DFT results

We ran r²SCAN+rVV10 on Mn diffusion along the coincidence interface of Cu(111) with two sheets of graphene (graphene strained by -1.5% and -1.5% to fit a 12:13 surface-cell match at 16.1° rotation) (remark: the same calculation in r2SCAN missed its lab check; an idealized interface) and found that its migration energy of the Mn–vacancy pair on Cu sites along [-101] is 0.73 eV, its migration energy of the Mn–vacancy pair on Cu sites along [1-21] is 0.73 eV, its E_m of the Mn interstitial/interstitialcy along [-101] is 0.34 eV and its E_m of the Mn interstitial/interstitialcy along [1-21] is 0.34 eV.